First-principles data

Crystal, Space group, Case, Theory, Result
Pt2PdNi3, P3m1, -, r2SCAN, bulk modulus K 211 GPa
trigonal ordered In0.125Ga0.875Se0.875S0.125, "P3m1, trigonal", at 3 GPa, rev-vdW-DF2, hole effective mass mh* harmonically averaged over directions 0.181 mₑ
orthorhombic ordered KLi2Sb0.5As0.5, "Pmm2, orthorhombic", +0.75% biaxial strain in the (001) plane, r2SCAN, computed Eg 1.2 eV
HfNbPtS6, P3m1, "-4.5% biaxial strain in the (0001) plane, other dimensions held", TASK, "near-Fermi-level density of states (DOS, window half-width ≈ 0.2 eV) 0.222 states/eV per atom"
tetragonal AuMgBa6, "I4/mmm, tetragonal", -, HSE06, computed Eg 0.0 eV
monoclinic ordered Ta0.5Nb0.5I3Br, "C2, monoclinic", -0.75% uniaxial strain along [010], HSE06+D3, longest I–X distance (X = first-shell neighbor) 2.907 Å; mean transverse strain ε_trans 0.206 %
hexagonal TiSiC2, "P63mc, hexagonal", -, PBEsol, ΔEf -0.1 eV/atom
CaAg2S2, P-3m1, at 5 GPa, PBEsol, E_onset (α = 10 μm⁻¹) 2.816 eV; R at 589 nm 25.99 %; n at 589 nm 3.047; extinction coefficient at 589 nm 0.301; n at 193 nm 2.026; extinction coefficient at 193 nm 1.699
orthorhombic FeHf3, "Pnma, orthorhombic", -, r2SCAN, ΔEf 0.0 eV/atom
orthorhombic Mo2CAs, "Pmm2, orthorhombic", -, PBEsol, "near-Fermi-level density of states (DOS, window half-width ≈ 0.4 eV) 0.477 states/eV per atom"
orthorhombic Al4AuNiSr2, "Amm2, orthorhombic", -1% biaxial strain in the (001) plane, r2SCAN, unit-cell edge length a 7.240 Å; length of lattice vector b 4.127 Å; c-axis lattice parameter 11.67 Å; mass density 5.133 g/cm^3; average nearest-neighbor distance 2.637 Å; minimum first-shell coordination distance d_min of Al 2.423 Å
hexagonal CuCo5, "P-6m2, hexagonal", -, r2SCAN, magnetic moment per atom 1.5 μ_B/atom